Calculated properties

| Formula | Symmetry | Theory | Remark | ΔE_mix vs. Imma Ca3SiO and Imma Ba3SiO [meV atom⁻¹] |
|---|---|---|---|---|
| Ca5BaSi2O2 | No. 44 | HSE06 | doubtful: it includes the strain energy of another functional's geometry | 62.09 |
| CaBa5Si2O2 | No. 44 | PET-OMAD-S (machine-learned potential) | doubtful: the cell and its end members may not have kept one structure | 34.37 |